Calculated properties

vdW-DF2 run on SiF₂ on a (2×2)-O overlayer at hcp hollows on Ru(0001), θ_O = 1/4 ML, coverage 0.99 per nm², intact (remark: a bond of the surface opens) finished: shortest adsorbate–surface Si–Ru distance = 2.44 Å
rev-vdW-DF2 run on SiI2OH adsorbed on Ru/Si-terminated CsCl-type RuSi(110) finished: shortest Si-Ru distance (adsorbate Si, surface Ru) = 2.31 Å, shortest I-Ru distance (adsorbate I, surface Ru) = 2.80 Å, length of the O–H bond in the adsorbed state = 0.97 Å, length of the O–Si bond in the adsorbed state = 1.65 Å, longest intra-adsorbate Si-I bond length = 2.79 Å